Simulation summary

monoclinic Zr2NiGe in P21/m; r²SCAN+rVV10; E_f: -0.72 eV per atom